DFT results

wurtzite AlN with 33.3% Ca and 16.7% V on the cation sublattice, zero stress, one Al24Ca16V8N48 special quasirandom structure (SQS) by PBEsol (remark: not checked against measurements) → lattice parameter a 3.325 Å, cell length c 5.318 Å
gaseous Zr(C9H13)(C5H5)Cl2 (C9H13 has SMILES CCCCc1ccc[cH-]1), from the crystal with space group Pna21, 4 formula units per primitive cell by rev-vdW-DF2 → dipole moment magnitude 4.43 D, average zirconium–chlorine bond length 2.427 Å, average zirconium–carbon bond length 2.534 Å
gaseous RhCp(C2Me2), name: (2-butyne)(cyclopentadienyl)rhodium by B2GP-PLYP-D3(BJ)//ωB97X-D3(BJ) (remark: not checked against measurements) → IP_vert 7.68 eV, adiabatic IP 7.00 eV, vertical electron affinity 0.17 eV, EA (adiabatic) 0.47 eV, vertical detachment energy of the anion 0.76 eV
bare copper(111), reaction C2F3O2* → CF3* + CO2 at a full inhibitor layer of CF3COOH (bound by CF3COOH → C2O2F3* + ½ H2; 6.1 per nm²), 1.48 nm² of surface per supercell by RPBE//r2SCAN+rVV10 (remark: r2SCAN+rVV10 missed its lab check on layers' densities and losses; other bonds change too; the gaseous product is hardly bound there) → reaction energy to the adsorbed products 2.88 eV
amorphous InGaZnO4 of low density (5.53 g/cm³), O atom (neighbours Ga at 1.85 Å (which has 3 O), Ga at 1.86 Å (5 O), Zn at 2.00 Å (4 O); 2.99 Å from the defect) at an O vacancy (charge +1; the missing O was bonded to 1 In and 2 Ga; nearest metals Ga at 1.7 Å, In at 2.2 Å, Ga at 2.5 Å, Zn at 3.0 Å and Ga at 3.5 Å) by HSE06 on r2SCAN geometries (remark: not checked against measurements; a learned potential made the glass; it may ionize in a larger cell; this form is never the stable one in HSE06) → isotropic ¹⁷O hyperfine constant a_iso -50.3 MHz, ¹⁷O hyperfine principal value (smallest in magnitude) -39.3 MHz, principal value of A(¹⁷O) with the second-largest magnitude -39.7 MHz, largest-magnitude ¹⁷O A-tensor principal component -71.9 MHz
amorphous In-Zn oxide (In:Zn = 1:3), O atom (bonded to 1 In and 3 Zn at 1.97 to 2.07 Å), defect-free, quenched sample 2 by LAK on r2SCAN geometries (remark: such values missed their lab check; a learned potential made the glass) → C_Q(¹⁷O) -2.48 MHz
initially bare RuAl(110), after adsorbing 8.0 N per nm², 1.00 nm² cell by r2SCAN+rVV10 (remark: r2SCAN+rVV10's magnetism here may be an artefact; this coverage is unstable against its neighbours, or a lower structure was missed) → mean Bader charge (added N bonded to 1 Al and 2 Ru) -1.24 e, mean N-Ru bond length (added N bonded to 1 Al and 2 Ru) 1.896 Å, mean N-Al bond length (added N bonded to 1 Al and 2 Ru) 1.865 Å
unsupported 6-cation-layer ZrO2 (110) slab cleaved from the tetragonal P42/nmc phase, symmetry-constrained bare slab at +3% biaxial strain, indexed to a 3.6 × 3.6 × 5.2 Å cell by r2SCAN+rVV10 (remark: not checked against measurements) → in-plane stress along the 5.24 Å cell edge in the bulk crystal at the same strain (tensile positive) 12.71 GPa, yy component of the bulk stress tensor at equal strain (x along the 5.24 Å cell vector, z along the film normal, positive for tension) 8.14 GPa, magnitude of the in-plane shearing stress parallel to the cell's 5.24 Å side in a bulk crystal under identical strain 0.01 GPa